First-principles data

When rhombohedral F6INa (space group R-3) is calculated with DFT-HSE06 (remark: doubtful: it relaxed to a cell whose proportions differ from the given one's by over 8%), the energy of formation is -1.9 eV/atom. We ran DFT-r2SCAN on monoclinic Ba2Br3IO8 (space group C2) (remark: doubtful: the cell and its end members may not have kept one structure) and found that its energy of mixing from BaO4Br2 and BaO4I2 in the Ccce structure is 1.118 meV/atom. When trigonal Ag2Ga2STe3 (space group P3m1) is calculated with rVV10, the lowest optical phonon at the zone centre (negative if imaginary) is -43.81 cm⁻¹. When tetragonal AgInLa6Zn4 (space group I4/mmm) (under uniaxial strain of -2.4% in the [001] direction) is calculated with DFT-r2SCAN, the density of states within about 0.4 eV of the Fermi level is 0.912 states/eV per atom, the energy relative to the unstrained cell is 1.438 meV/atom and the uniaxial stress, positive in tension is -0.775 GPa. We ran DFT-PBEsol on orthorhombic AgAlMoTi (space group Pmmm) and found that its lowest optical phonon at the zone centre (negative if imaginary) is 124.3 cm⁻¹, its electron-phonon coupling constant λ is 0.241 and its electrons' mean free path at 300 K is 9.169 nm. When CdHgSnGeAs4 (space group I-4) is calculated with MS1, the energy of formation is 0.0 eV/atom. We ran DFT-PBEsol on orthorhombic AsCdPSi (space group I212121) and found that its elastic Debye temperature is 329.9 K. We ran DFT-r2SCAN on trigonal Al2AsGaN2 (space group P3m1) and found that its lowest optical phonon at the zone centre (negative if imaginary) is 82.44 cm⁻¹. When rhombohedral GaInPSb (space group R3m) is calculated with SevenNet-0 (machine-learned potential), the energy of formation is -0.2 eV/atom. When tetragonal NbVW (space group I4mm) (same cell size and shape as VCrW) is calculated with DFT-HSE06 (remark: without LO-TO splitting), the top optical phonon is 335 cm-1. We ran PET-OMat-S (machine-learned potential) on tetragonal Al2GaP2Sb (space group I-4m2) (+2% biaxial strain parallel to (001)) and found that its mean lattice thermal conductivity at 300 K is 22.40 W/(m K), its lattice thermal conductivity across the c axis at 300 K is 27.02 W/(m K) and its mean lattice thermal conductivity at 300 K with a single isotope of each element is 22.96 W/(m K). When cubic Co2LiSi (space group Fm-3m) (same cell size and shape as LiRh2Si) is calculated with AM05, the calculated band gap is 0.0 eV. We ran DFT-PBEsol on hexagonal Ag5Sr (space group P6/mmm) (+1.5% biaxial strain parallel to (11-20)) and found that its lowest optical phonon at the zone centre (negative if imaginary) is 46.36 cm⁻¹. When monoclinic BiO11SbTi4 (space group Cm) is calculated with DFT-PBEsol, the volume is 12 Å³/atom. When orthorhombic FHO (space group P212121) (P = 1 GPa) is calculated with rVV10 (remark: without LO-TO splitting), the top optical phonon is 3238 cm-1. When SnSi5C4Ge2 (space group P3m1) is calculated with DFT-HSE06, the energy of formation is 0.4 eV/atom.